Computed values

r²SCAN gives RuPd2O6 [P4_2/mnm, #136] a 4d orbital population per Pd atom (occupied states) of 7.9, a barycentre of the filled part of the Pd 4d band referenced to the Fermi energy of -4.47 eV, a 4d orbital population per Ru atom (occupied states) of 5.8, a barycentre of the filled part of the Ru 4d band referenced to the Fermi energy of -3.71 eV, a 2p orbital population per O atom (occupied states) of 4.8 and a barycentre of the filled part of the O 2p band referenced to the Fermi energy of -4.28 eV.

r²SCAN gives Sn2AlAu8 [C2/m, #12] a 5d orbital population per Au atom (occupied states) of 9.7, a barycentre of the filled part of the Au 5d band referenced to the Fermi energy of -4.70 eV, a 3p orbital population per Al atom (occupied states) of 2.5, a barycentre of the filled part of the Al 3p band referenced to the Fermi energy of -4.63 eV, a 5s orbital population per Sn atom (occupied states) of 1.7 and a barycentre of the filled part of the Sn 5s band referenced to the Fermi energy of -7.20 eV.

r²SCAN predicts that AgEuP4O12 [P2_1/c, #14] has a 4d orbital population per Ag atom (occupied states) of 9.9, an Ag 4d-band center vs. VBM (occupied states) of -0.92 eV, a 5d orbital population per Eu atom (occupied states) of 1.1, a Eu 5d-band center vs. VBM (occupied states) of -4.58 eV, a 4f orbital population per Eu atom (occupied states) of 6.2 and a Eu 4f-band center vs. VBM (occupied states) of -1.26 eV.

r²SCAN gives RuRhYb2O6 [C2/m, #12] a 4d orbital population per Ru atom (occupied states) of 6.1, a barycentre of the filled part of the Ru 4d band referenced to the Fermi energy of -3.70 eV, a 2p orbital population per O atom (occupied states) of 4.9 and a barycentre of the filled part of the O 2p band referenced to the Fermi energy of -4.84 eV.

r²SCAN+rVV10 gives Ca4NBr5 [C2/m, #12] a 2p orbital population per N atom (occupied states) of 4.9, a N 2p-band center vs. VBM (occupied states) of -0.26 eV, a 4p orbital population per Br atom (occupied states) of 5.7 and a Br 4p-band center vs. VBM (occupied states) of -2.72 eV.

r²SCAN predicts that Ra2Ag5CmS6 [C2/m, #12] has a 4d orbital population per Ag atom (occupied states) of 9.8, an Ag 4d-band center vs. VBM (occupied states) of -3.59 eV, an occupation number n_6d per Cm atom of 1.9, an occupation number n_5f per Cm atom of 7.2, an occupied Cm 5f band center relative to the VBM of -2.88 eV and a 3p orbital population per S atom (occupied states) of 5.0.

r²SCAN predicts that Dy2SiO4Se [Pbcm, #57] has a 4p orbital population per Se atom (occupied states) of 4.8 and a Se 4p-band center vs. VBM (occupied states) of -1.80 eV.

r²SCAN predicts that Ga2Ni4Co2C [P4/mmm, #123] has a 3d orbital population per Co atom (occupied states) of 7.8, a barycentre of the filled part of the Co 3d band referenced to the Fermi energy of -2.11 eV, a 3d orbital population per Ni atom (occupied states) of 8.8, a barycentre of the filled part of the Ni 3d band referenced to the Fermi energy of -2.03 eV, a 4s orbital population per Ga atom (occupied states) of 1.3 and a barycentre of the filled part of the Ga 4s band referenced to the Fermi energy of -7.59 eV.

r²SCAN predicts that Rh5ZrSc4 [P4/mmm, #123] has a 3d orbital population per Sc atom (occupied states) of 1.8, a barycentre of the filled part of the Sc 3d band referenced to the Fermi energy of -2.80 eV, a 4d orbital population per Zr atom (occupied states) of 2.9, a barycentre of the filled part of the Zr 4d band referenced to the Fermi energy of -3.29 eV, a 4d orbital population per Rh atom (occupied states) of 8.4 and a barycentre of the filled part of the Rh 4d band referenced to the Fermi energy of -3.10 eV.

r²SCAN+rVV10 gives Tl3Fr2Br5 [C2/m, #12] a 6s orbital population per Tl atom (occupied states) of 1.9, a Tl 6s-band center vs. VBM (occupied states) of -3.63 eV, a 6p orbital population per Tl atom (occupied states) of 0.8, a 4p orbital population per Br atom (occupied states) of 5.5 and a Br 4p-band center vs. VBM (occupied states) of -1.46 eV.

r²SCAN gives Ga5Pd3Ca [Cmcm, #63] a 4d orbital population per Pd atom (occupied states) of 9.3, a barycentre of the filled part of the Pd 4d band referenced to the Fermi energy of -3.66 eV, a 4s orbital population per Ga atom (occupied states) of 1.1, a barycentre of the filled part of the Ga 4s band referenced to the Fermi energy of -6.68 eV, a 4p orbital population per Ga atom (occupied states) of 2.2 and a barycentre of the filled part of the Ga 4p band referenced to the Fermi energy of -3.65 eV.

r²SCAN predicts that ordered RhGa0.5Al0.5 [Fm-3m, #225] has a 3p orbital population per Al atom (occupied states) of 2.0 and a barycentre of the filled part of the Al 3p band referenced to the Fermi energy of -5.03 eV.

r²SCAN+rVV10 gives La5InTe8 [I-4] a 5s orbital population per Te atom (occupied states) of 1.7, a Te 5s-band center vs. VBM (occupied states) of -10.88 eV, a 5p orbital population per Te atom (occupied states) of 4.4 and a Te 5p-band center vs. VBM (occupied states) of -2.51 eV.

r²SCAN predicts that Au4Cu3Mn [Pmma, #51] has a 3d orbital population per Mn atom (occupied states) of 5.5, a barycentre of the filled part of the Mn 3d band referenced to the Fermi energy of -3.39 eV, a 3d orbital population per Cu atom (occupied states) of 9.8, a barycentre of the filled part of the Cu 3d band referenced to the Fermi energy of -2.51 eV, a 5d orbital population per Au atom (occupied states) of 9.7 and a barycentre of the filled part of the Au 5d band referenced to the Fermi energy of -4.93 eV.

r²SCAN gives CsMoO6P [Fddd, #70] a 5p orbital population per Cs atom (occupied states) of 6.0, a Cs 5p-band center vs. VBM (occupied states) of -5.55 eV, a 4d orbital population per Mo atom (occupied states) of 3.4, a Mo 4d-band center vs. VBM (occupied states) of -4.00 eV, a 3p orbital population per P atom (occupied states) of 1.0 and a P 3p-band center vs. VBM (occupied states) of -4.98 eV.

r²SCAN gives Ac2Cs5F12 [C2/m, #12] a 2p orbital population per F atom (occupied states) of 5.6 and a barycentre of the filled part of the F 2p band referenced to the Fermi energy of -0.89 eV.